Computed values

Ta2W3 (R-3m, no. 166) (uniaxial strain ε = -1.5% along [0001]) was studied in DFT (r2SCAN), where its calculated bandgap energy equals 0.00 eV.
SnZnSe2 (P3m1, no. 156) (at a pressure of 2 GPa) was studied in LC-ωPBE, where its calculated bandgap energy equals 4.44 eV.
Within hybrid DFT (HSE06), MnTe (I4/m, no. 87) (in the unit cell of NiTe) is found to have a calculated bandgap energy of 0.00 eV. When unstrained MnTe (NiAs type, P63/mmc) is measured, the optical gap is 1.3 eV (bulk, p-d transition).
TlGaSSe (P3m1, no. 156) was studied in HSE06+D3, where its calculated bandgap energy equals 0.92 eV.
Within DFT (r2SCAN), CoNi3Si4 (R3, no. 146) ((11-20)-plane biaxial strain: +1%) is found to have a calculated bandgap energy of 0.00 eV.
AuCuS (Cmcm, no. 63) was studied in hybrid DFT (HSE06), where its calculated bandgap energy equals 0.74 eV.
Within mBEEF, Pd2TeSeS2 (P1) is found to have a calculated bandgap energy of 0.66 eV.
Au2AgSn4 (R-3m) was studied in hybrid DFT (HSE06), where its calculated bandgap energy equals 0.00 eV.
Within DFT (PBEsol), Cr3FeCo4 (I4/mmm, no. 139) (biaxially strained by +3% in the (001) plane, cell otherwise fixed) (remark: doubtful) is found to have a calculated bandgap energy of 0.00 eV.
BaFe2SnO6 (P4/mmm, no. 123) was studied in DFT (PBEsol), where its calculated bandgap energy equals 0.00 eV.
Within MS2, InN (P-6m2, no. 187) is found to have a calculated bandgap energy of 0.00 eV. In the lab, InN (P63mc) shows a band gap of 0.68 eV (300 K, direct).
Within hybrid DFT (HSE06), Y8Au (P-62m) is found to have a calculated bandgap energy of 0.00 eV.
Within hybrid DFT (HSE06), Cd2Zn3S2Te3 (R3m) (+2% biaxial strain in the (0001) plane) is found to have a calculated bandgap energy of 1.10 eV.
Within hybrid DFT (HSE06), In2O2Te (I4/mmm, no. 139) (in the unit cell of Bi2O2Te) is found to have a calculated bandgap energy of 0.00 eV.
Within DFT (LDA), CrPt4Zn (P4/mmm) (remark: not the ground state) is found to have a calculated bandgap energy of 0.00 eV.
Within evGW0@r2SCAN, ordered Sn0.5Si2.5N4 (I-4, no. 82) is found to have a calculated bandgap energy of 5.21 eV.